First-principles data

| Compound | Symmetry | Functional | Energy of formation [eV per atom] |
|---|---|---|---|
| Zr2HfSiO8 | Cm, no. 8 | SevenNet-0 (machine-learned potential) | -3.13 |
| VTa3C4 | C2/m, no. 12 | PET-OMat-S (machine-learned potential) | -0.58 |
| Zr3Y | Pm-3m, no. 221 | DFT-PBE | 0.13 |
| Mg6SeSTe4 | C222, no. 21 | PBE+D3(BJ) | -0.96 |